{"formula": "gas-phase reaction TiCp2F2 → TiCp2F + F", "xc": "a collision-limit estimate on PBE0-D3(BJ)", "remark": "not checked against measurements", "log10 of an upper bound on the high-pressure rate constant in s⁻¹ (200 °C)": -30.6, "log10 of an upper bound on the high-pressure rate constant in s⁻¹ (300 °C)": -22.2, "log10 of an upper bound on the high-pressure rate constant in s⁻¹ (400 °C)": -16.3}
{"formula": "180° wall with an (010) wall plane in the polar o-phase (Pca2_1) of Hf0.5Zr0.5O2", "case": "with the tetragonal pattern kept and the polar layers shifted by half a cell, cations ordered in planes that alternate along c", "xc": "LDA on r2SCAN+rVV10 geometries", "remark": "not checked against measurements", "wall energy [mJ/m²]": 344.2, "barrier for the whole wall to move one step (with oxygen staying in its cation tetrahedron) [mJ/m²]": 97.4}